Calculated properties

With r2SCAN + T-matrix and Boltzmann transport, we obtain for the Na_Ga defect in GaInZnO4 (R3m, no. 160) (ordered structure, -2 charge state, defect concentration 1×10²⁰ cm⁻³, 300 K, RTA, electron-phonon scattering neglected) (remark: this method missed its lab check on dopants that give free carriers; the defect's scattering is probably a little low; the real, disordered material conducts heat much less well) a phonon frequency (below which 50% of the heat is carried) of 1.5 THz and a phonon mean free path (below which 50% of the heat is carried) of 210 nm.